First-principles data

Task: estimate the PBEsol result for Cl at the O position (site 3 of 3) in CaNb3O6 [Immm, no. 71] (substituted fraction x = 1/24).
Answer: substitution energy 4.26 eV

Q: What does r²SCAN+rVV10+SOC give for Ge at the Al position in AgAl4 [C2/m, no. 12] (substituted fraction x = 1/24)?
A: The substitution energy is 0.53 eV.

Q: What does PBEsol give for P at the As position in chalcopyrite ZnSnAs2 (substituted fraction x = 1/16)?
A: The substitution energy is -0.05 eV.

Task: estimate the r²SCAN+rVV10 result for Fe at the Al position in MnCo2Al [Fm-3m, no. 225] (substituted fraction x = 1/8) (remark: doubtful: it includes the strain energy of another functional's geometry).
Answer: substitution energy 0.77 eV

Q: What does SevenNet-l3i5 (machine-learned potential) give for Mn at the Ru position (6-fold site) in Sc4Ru7Ge6 [Im-3m, no. 229] (substituted fraction x = 1/14)?
A: The substitution energy is 0.68 eV.

Q: What does r2SCAN give for Ag at the Ir position in Y2IrPd3Ga4 [P-4m2, no. 115] (substituted fraction x = 1/4)?
A: The substitution energy is 1.16 eV.

Q: What does MS1 give for Si substituting for Ga in Ca3Ir2Ga [R-3c] (1 in 4) (remark: doubtful: it includes the strain energy of another functional's geometry)?
A: The substitution energy is -0.26 eV.

Q: What does r²SCAN+rVV10 give for Ti at the Ag position in chalcopyrite AgGaTe2 (substituted fraction x = 1/8)?
A: The substitution energy is 0.46 eV.

Q: What does PET-OMat-S (machine-learned potential) give for Sn at the As position in RbK2Cu3As2 [R-3m, no. 166] (substituted fraction x = 1/8)?
A: The substitution energy is 1.65 eV.

Q: What does MACE-MPA-0 (machine-learned potential) give for Si at the As position in Ag2ZnAsS4 [I-4, no. 82] (substituted fraction x = 1/4)?
A: The substitution energy is -2.40 eV.

Q: What does optB88-vdW give for Ge substituting for Ti in 1T-TiS2 [P-3m1] (1 in 9) (remark: doubtful: it includes the strain energy of another functional's geometry)?
A: The substitution energy is 4.06 eV.

Q: What does PBEsol give for Pd at the Ru position in tetragonal SrRuO3 [I4/mcm, no. 140] (substituted fraction x = 1/8) (remark: doubtful)?
A: The substitution energy is 1.82 eV.

Q: What does PET-MAD-S 1.6 (machine-learned potential) give for Cl substituting for Se (site 2 of 2) in Sn6Sb2TeSe3 [P-1] (1 in 9)?
A: The substitution energy is -0.74 eV.

Task: estimate the PET-OMat-S (machine-learned potential) result for Sn at the Ge position in MgAg2GeS4 [Pmn21, no. 31] (substituted fraction x = 1/4).
Answer: substitution energy -0.04 eV

Q: What does PBEsol give for Nb at the Zr position in Y3Zr2N4 [P-3m1, no. 164] (substituted fraction x = 1/8)?
A: The substitution energy is 1.45 eV.

Task: estimate the AM05 result for Cd substituting for Zn in ilmenite-type ZnGeO3 [R-3] (1 in 8) (remark: doubtful: it includes the strain energy of another functional's geometry).
Answer: substitution energy 0.98 eV

Q: What does HSE06 give for Mn at the Ir position in IrCoCu2Al6 [P3m1, no. 156] (substituted fraction x = 1/4)?
A: The substitution energy is 4.88 eV.

Q: What does SevenNet-l3i5 (machine-learned potential) give for Al at the Zn position (site 1 of 3) in Ca2PdZn4Si3 [P-4m2, no. 115] (substituted fraction x = 1/12)?
A: The substitution energy is -0.21 eV.

Task: estimate the PBEsol result for C substituting for O (site 3 of 8) in SiO2 [P1] (1 in 32).
Answer: substitution energy 8.23 eV

Task: estimate the BEEF-vdW result for C substituting for O (site 5 of 5) in Y2GeO5 [C2/c] (1 in 20) (remark: doubtful: it includes the strain energy of another functional's geometry).
Answer: substitution energy 7.97 eV

Q: What does PET-OMat-S+D3(BJ) (machine-learned potential) give for P substituting for S in Cs2TaSI5 [I4mm] (1 in 4)?
A: The substitution energy is 2.73 eV.

Q: What does r²SCAN+rVV10 give for Fe substituting for Mo (next to 8 Mo) in W3Mo5 [Im-3m] (1 in 20)?
A: The substitution energy is 0.67 eV.

Task: estimate the HSE06+D3(BJ) result for Sb at the Se position in 2H-NbSe2 (substituted fraction x = 1/36) (remark: doubtful: the cells may differ in a second way, such as a distortion that only some of them made, so their differences needn't come from the stated change).
Answer: substitution energy 1.42 eV

Task: estimate the PET-OMat-S (machine-learned potential) result for Ga substituting for Pt in Pt2Ni3 [I4/mmm] (1 in 10).
Answer: substitution energy -1.18 eV

Task: estimate the PBEsol result for Si substituting for Ga in PbGaBO4 [Pnma] (1 in 4).
Answer: substitution energy -0.94 eV

Task: estimate the r2SCAN result for Hf at the Ca position in Ca2LaAl9 [R-3m, no. 166] (substituted fraction x = 1/8).
Answer: substitution energy 0.50 eV

Task: estimate the r2SCAN result for W at the Ta position (next to 8 Ta) in Ta8Pt [Fmmm, no. 69] (substituted fraction x = 1/32).
Answer: substitution energy -0.19 eV

Task: estimate the LDA result for Ga substituting for Si in Y3FeAl3Si2 [P-62m] (1 in 6) (remark: doubtful: it includes the strain energy of another functional's geometry).
Answer: substitution energy 0.40 eV

Task: estimate the TM result for Nb at the Hf position (site 1 of 3) in Hf3VS8 [P2/m, no. 10] (substituted fraction x = 1/6) (remark: doubtful: it includes the strain energy of another functional's geometry).
Answer: substitution energy 1.79 eV

Q: What does PET-MAD-S 1.6 (machine-learned potential) give for N at the C position (site 1 of 3) in Zr6C5 [C2/m, no. 12] (substituted fraction x = 1/15)?
A: The substitution energy is -2.03 eV.

Q: What does vdW-DF2 give for Si at the Al position in TiMo5Al2 [P-4m2, no. 115] (substituted fraction x = 1/8) (remark: doubtful: it includes the strain energy of another functional's geometry)?
A: The substitution energy is 0.15 eV.

Q: What does HSE06 give for Tl at the In position (next to 4 P) in AgIn3P2Se2 [P-4m2, no. 115] (substituted fraction x = 1/12)?
A: The substitution energy is 0.99 eV.